DFT results

Q: What does revPBE+D3(BJ) give for InGaSeTe (R3m)?
A: The computed bandgap is 0.60 eV.

Task: estimate the DFT-PBE result for the (11-20) surface of GeSiC (P3m1) (8.3 Å film).
Answer: computed bandgap 0.00 eV

Q: What does PET-OMat-S (machine-learned potential) give for the (001) surface of Ta2NbC3 (Immm) (4.7 Å film)?
A: The γ_surf is 3.07 J m-2.

Q: What does DFT-PBEsol give for S replacing N (SN) (site 4 of 4) in α-trisilicon tetranitride (P31c) (substitution level 1/16) (remark: doubtful: the moment doesn't fit the electron count, so bands are partly filled on this k-mesh)?
A: The total spin magnetic moment of the cell is 0.721 μB and the largest atomic spin magnetic moment is 0.040 μB.

Q: What does DFT-r2SCAN give for AuCuSn2 (P-6m2) (remark: without LO-TO splitting)?
A: The maximum zone-center phonon frequency (no LO-TO splitting) is 224 cm⁻¹.

Q: What does DFT-PBEsol give for a (111) slab of trinickel silicide (Pm-3m) (4.0 Å slab)?
A: The work function Φ is 5.07 eV.

Q: What does HSE06@PBE give for a free-standing 2D crystal of ordered Sb2Se0.5Te2.5 (C2/m) (thickness 1 layer)?
A: The CBM depth below vacuum is 4.11 eV.

Task: estimate the DFT-PBEsol result for Zn substituting for Al (site 1 of 3) in InAlPAs (Pmm2) (1 in 6).
Answer: cell parameter a 4.024 Å, b-axis lattice constant 4.085 Å, lattice parameter c 17.47 Å, mean distance between the dopant and its 4 nearest neighbours 2.390 Å and relative change in volume per atom -0.358 %